SevenNet-0 (machine-learned potential) predicts that orthorhombic MoWTa2 (Immm, No. 71) (remark: without LO-TO splitting) has a highest-frequency Γ mode without LO–TO splitting of 163 cm⁻¹. DFT (PBE) predicts that hexagonal W2NbCN2 (P-6m2, No. 187) (-2.4% biaxial strain in the (0001) plane, indexed on the ordered cell) has a N(E) within ~0.4 eV of E_F of 0.272 states/eV per atom. MACE-MPA-0 (machine-learned potential) predicts that the (10-10) surface of NaBaP (P-62m) (6.8 Å film) has a surface energy of 0.59 J/m^2. DFT (PBE) gives the (100) face of tetragonal TiYSi (P4/nmm, No. 129) (8.1 Å thin film) a calculated band-gap energy of 0.00 eV. DFT (PBEsol) predicts that a neutral Al vacancy (V_Al) (site 2 of 3) in trigonal AlGaP2 (P3m1, No. 156) (cell size N_atoms = 36) (remark: doubtful) has a M_tot per cell of 0.122 μ_B and a largest atomic spin magnetic moment of 0.026 μ_B. revPBE+D3(BJ) gives a neutral In vacancy (V_In) in 3R-copper indium oxide (cell size N_atoms = 28) a M_tot per cell of 3.002 μ_B and a largest atomic spin magnetic moment of 0.256 μ_B. rev-vdW-DF2 predicts that trigonal MoWSe3Te (P3m1, No. 156) has a cell parameter a of 3.359 Å and a c-axis lattice parameter of 26.60 Å. MACE-MPA-0 (machine-learned potential) gives tetragonal MoTa3Ge4Si4 (I4mm, No. 107) an elastic stiffness constant C44 of 109.2 GPa, a maximum zone-centre phonon frequency ω_max of the modelled cell of 284.8 cm⁻¹ and a TaGeSi–MoGeSi mixing energy (I4mm endmembers as reference) of 10.67 meV per atom. DFT (PBEsol) gives orthorhombic Bi2Ag2TeSCl4 (Amm2, No. 38) a mean separation ⟨d⟩ between tellurium and its 4 closest neighbors of 2.783 Å. DFT (PBEsol) predicts that a two-dimensional (2D) nanosheet of platinum diselenide has an EA of 4.34 eV. DFT (r2SCAN) gives the (11-20) face of rhombohedral BeGeAs2 (R3m, No. 160) (3.8 Å thin film) (remark: doubtful: it includes the strain energy of another functional's geometry) a surface energy of 0.64 J/m^2. DFT (PBE) gives tetragonal TiHfSr2O6 (I4/m, No. 87) an atomic volume of 13.1 Å³/atom.